Computed values

GGA-PBEsol run on GaAl4As4Sb in I-4m2 finished: transverse speed of sound in a polycrystal = 2.996 km/s, elastic Debye temperature = 344.0 K
rev-vdW-DF2 run on AlBN2 in Pc, +1.5% uniaxial strain along [001] finished: volume = 9.2 Å³/atom
HSE12 run on Au2As in Fm-3m (remark: without LO-TO splitting) finished: highest zone-center phonon = 106 cm-1
r2SCAN+rVV10 run on Al3PAsSb in C222 finished: hole mass (harmonic mean over directions) = 0.269 m_e